Computed values

Compound  Symmetry  Case  Method  Remark  Result
solid C6H18Ge2S (SMILES [CH3][Ge]([CH3])([CH3])[S][Ge]([CH3])([CH3])[CH3])  -  molecular crystal, SG C2/c, 2 f.u./primitive cell, hypothetical packing modeled on the Si analog  r2SCAN-D4//rev-vdW-DF2  the same calculation in rev-vdW-DF2 missed its lab check on differences between like compounds; melting and decomposition are ignored  log10 of the vapor pressure in Pa (-25 °C) 1.6; log10 of the vapor pressure in Pa (25 °C) 4.0; log10 of the vapor pressure in Pa (75 °C) 5.7; sublimation temperature at a vapor pressure of 1 Torr 258 K
RhSi (rhodium silicide)  #198  interstitial Si (Si_{i})  PBEsol + defect scattering theory  not checked against measurements; only the initial slope, as a whole at.% may add far less; may not be converged with the cell's size; a host atom left its site as it relaxed  residual resistivity in the dilute limit 664 μΩ cm per at.%
amorphous In-Zn oxide (In:Zn = 1:3)  -  Zn atom (neighbours O at 1.92, 1.94 and 1.94 Å; H at 1.64 Å; nearest metal Zn at 2.68 Å; 1.64 Å from the defect) at an O vacancy holding one H (charge -1; as H on metal; the missing O was bonded to 1 In and 3 Zn; nearest metals Zn at 1.5 Å, Zn at 1.8 Å, In at 2.0 Å, Zn at 2.5 Å and Zn at 3.1 Å)  HSE06 on r2SCAN geometries  such values missed their lab check; a learned potential made the glass; it may ionize in a larger cell; metals trap two of the electrons, and in HSE06 such forms are almost never as stable as charge +1; the sign means little, as η is near 1  quadrupole coupling C_Q of ⁶⁷Zn -14.7 MHz; field-gradient asymmetry η 0.95
otherwise clean Si(001)-2×1, with its top three layers of Ge  -  reaction H* + H* → H2(g) (recombinative desorption) at the two atoms of one dimer (Ge-H and Ge-H), 2.36 nm² cell  rev-vdW-DF2//r2SCAN+rVV10  not checked against measurements; other bonds change too; the surface rearranged as it relaxed  reaction energy (to the separated products) 0.79 eV; reaction energy (to the adsorbed products, before desorption) 0.72 eV; desorption energy of the gaseous product 0.07 eV